Simulation summary

- dissociative electron ionisation of an isolated WCl₂Br₃ molecule giving neutral WCl₂Br₂, Br⁺ and 2 outgoing electrons: r2SCAN-D4//ωB97X-D3(BJ) (remark: not checked against measurements) thermochemical threshold at 0 K 14.06 eV
- dissociative electron ionisation of an isolated SFBr molecule giving neutral SBr, F⁺ and 2 outgoing electrons: r2SCAN-D4//ωB97X-D3(BJ) (remark: not checked against measurements) thermochemical threshold at 0 K 20.94 eV
- dissociative electron ionisation of an isolated BHF₂ molecule giving neutral BF₂, H⁺ and 2 outgoing electrons: ωB97M-V//ωB97X-D3(BJ) (remark: not checked against measurements) thermochemical threshold at 0 K 18.12 eV
- gas-phase dissociative ionization e⁻ + Mo(C4H6)(CO) → Mo(CO) + 1,3-C4H6⁺ + 2 e⁻, ligand: butadiene: B2GP-PLYP-D3(BJ)//ωB97X-D3(BJ) (remark: not checked against measurements) thermochemical threshold at 0 K 12.17 eV